DFT results

## SiH3OC(CH3)(CHC(CH3)(O))* → acac* + SiH3* on Rh(211), acac: acetylacetonate
harmonic transition-state theory on RPBE//rev-vdW-DF2 results
remark: a lower, chelated state may have been missed; the path may rise further; it probably has a faster way to split; only an estimate, as no saddle converged; further bonds break past the saddle
log10 of the forward rate constant in s⁻¹ (200 °C): 11.0
log10 of the forward rate constant in s⁻¹ (300 °C): 11.4
log10 of the forward rate constant in s⁻¹ (400 °C): 11.6

## SiHF(a) → SiH(a) + F(a) on the Ir(211) facet
harmonic transition-state theory on rev-vdW-DF2 results
remark: this method missed its lab check on barriers
log10 of the forward rate constant in s⁻¹ (200 °C): 1.9
log10 of the forward rate constant in s⁻¹ (300 °C): 3.8
log10 of the forward rate constant in s⁻¹ (400 °C): 5.1
log10 of the backward rate constant in s⁻¹ (300 °C, per site at unit coverages): 3.6

## decomposition of surface-bound Co(CO)3(NO) to surface-bound Co(CO)2(NO) and CO on silicon-terminated CoSi2(111)
harmonic transition-state theory on optB88-vdW//rev-vdW-DF2 results
remark: the same calculation in rev-vdW-DF2 missed its lab check on barriers; the saddle is mainly another motion than the bond's breaking; a reactant or product has no intact minimum
log10 of the forward rate constant in s⁻¹ (200 °C): 5.6
log10 of the forward rate constant in s⁻¹ (300 °C): 6.7
log10 of the forward rate constant in s⁻¹ (400 °C): 7.5
log10 of the reaction probability per collision from the gas (300 °C): -5.9

## surface reaction Zn(C2H5)_ad → Zn_ad + C2H5_ad on Mo(110)
harmonic transition-state theory on rev-vdW-DF2 results
remark: this method missed its lab check on barriers
log10 of the forward rate constant in s⁻¹ (200 °C): 10.1
log10 of the forward rate constant in s⁻¹ (300 °C): 10.4
log10 of the forward rate constant in s⁻¹ (400 °C): 10.6
log10 of the backward rate constant in s⁻¹ (300 °C, per site at unit coverages): 4.6

## SiFI2(ads) → SiI2(ads) + F(ads) on C54-TiSi2(131) (Si/Ti termination, a < b < c)
harmonic transition-state theory on optB88-vdW//rev-vdW-DF2 results
remark: the same calculation in rev-vdW-DF2 missed its lab check on barriers; the barrier may be far too high, as the path may not begin at the reactant's lowest pose; further bonds break past the saddle
log10 of the forward rate constant in s⁻¹ (200 °C): 7.6
log10 of the forward rate constant in s⁻¹ (300 °C): 8.4
log10 of the forward rate constant in s⁻¹ (400 °C): 9.1
log10 of the backward rate constant in s⁻¹ (300 °C, per site at unit coverages): 7.4

## CH3N(ads) → CH3(ads) + N(ads) on hexagonal MoSi2(10-11) (Si termination)
harmonic transition-state theory on RPBE//rev-vdW-DF2 results
log10 of the forward rate constant in s⁻¹ (200 °C): -7.4
log10 of the forward rate constant in s⁻¹ (300 °C): -3.6
log10 of the forward rate constant in s⁻¹ (400 °C): -1.0
log10 of the backward rate constant in s⁻¹ (300 °C, per site at unit coverages): -4.4

## CH2N(a) → HCN(a) + H(a) on the Ru(10-15) facet
harmonic transition-state theory on rev-vdW-DF2 results
remark: this method missed its lab check on barriers
log10 of the forward rate constant in s⁻¹ (200 °C): 11.2
log10 of the forward rate constant in s⁻¹ (300 °C): 11.5
log10 of the forward rate constant in s⁻¹ (400 °C): 11.8
log10 of the backward rate constant in s⁻¹ (300 °C, per site at unit coverages): 6.2

## step in which adsorbed H2O and adsorbed I react to give adsorbed HI and adsorbed OH on Ni/Si-terminated NiSi(111)
harmonic transition-state theory on RPBE//rev-vdW-DF2 results
log10 of the forward rate constant in s⁻¹ (200 °C, per site at unit coverages): 6.8
log10 of the forward rate constant in s⁻¹ (300 °C, per site at unit coverages): 7.8
log10 of the forward rate constant in s⁻¹ (400 °C, per site at unit coverages): 8.4
log10 of the backward rate constant in s⁻¹ (300 °C, per site at unit coverages): 10.0

## the reaction SiFN(CH3)2* → N(CH3)2* + SiF* on Si-terminated TaSi2(10-12)
harmonic transition-state theory on optB88-vdW//rev-vdW-DF2 results
remark: the same calculation in rev-vdW-DF2 missed its lab check on barriers
log10 of the forward rate constant in s⁻¹ (200 °C): 9.6
log10 of the forward rate constant in s⁻¹ (300 °C): 10.2
log10 of the forward rate constant in s⁻¹ (400 °C): 10.7
log10 of the backward rate constant in s⁻¹ (300 °C, per site at unit coverages): 8.7

## surface reaction AlH(CH3)2Cl(ads) + NiCl(ads) → AlH(CH3)Cl(ads) + Ni(CH3)Cl(ads) on Al/Ni-terminated NiAl(110)
harmonic transition-state theory on r2SCAN+rVV10//rev-vdW-DF2 results
remark: the same calculation in rev-vdW-DF2 missed its lab check on barriers; the path may rise further; only an estimate, as no saddle converged
log10 of the forward rate constant in s⁻¹ (200 °C, per site at unit coverages): 8.6
log10 of the forward rate constant in s⁻¹ (300 °C, per site at unit coverages): 9.2
log10 of the forward rate constant in s⁻¹ (400 °C, per site at unit coverages): 9.7
log10 of the backward rate constant in s⁻¹ (300 °C, per site at unit coverages): -1.6

## the reaction NH3* + Cl* → NH2* + HCl* on Al-terminated θ-CuAl2(001)
harmonic transition-state theory on optB88-vdW//rev-vdW-DF2 results
remark: the same calculation in rev-vdW-DF2 missed its lab check on barriers; a lower minimum lies just before the saddle
log10 of the forward rate constant in s⁻¹ (200 °C, per site at unit coverages): -3.7
log10 of the forward rate constant in s⁻¹ (300 °C, per site at unit coverages): -0.9
log10 of the forward rate constant in s⁻¹ (400 °C, per site at unit coverages): 1.1

## reaction Mo(N(CH3)2)2(NH2)* → Mo(N(CH3)2)2* + NH2* on Mo/N-terminated β-Mo2N(001)
harmonic transition-state theory on RPBE//rev-vdW-DF2 results
log10 of the forward rate constant in s⁻¹ (200 °C): -0.4
log10 of the forward rate constant in s⁻¹ (300 °C): 1.7
log10 of the forward rate constant in s⁻¹ (400 °C): 3.2
log10 of the backward rate constant in s⁻¹ (300 °C, per site at unit coverages): 5.3